Simulation summary

Calculations on Cu2ZnSiSe2Te2 in Fmm2 (-2% uniaxial strain along [001]) with HISS yield a theoretical lowest direct bandgap of 1.453 eV, an energy difference ΔE with respect to the unstrained lattice of 1.558 meV/atom and a σ (uniaxial, tension positive) of -1.026 GPa.